Calculated properties

Compound	System	Method	Remark	Diagonal element of the isotropic on-site force-constant matrix of Br [eV/Å²]
zinc blende InAs	bromine-for-arsenic substitution, charge state +2	DFT-r2SCAN	the host's gap nearly or wholly closes in this functional	2.0